gaseous Ni(iPr-dad)2, iPr-dad: 1,4-diisopropyl-1,4-diazabutadiene by ωB97M(2)//PBE0-D3(BJ) => energy of the quintet relative to the broken-symmetry singlet 74.4 kJ/mol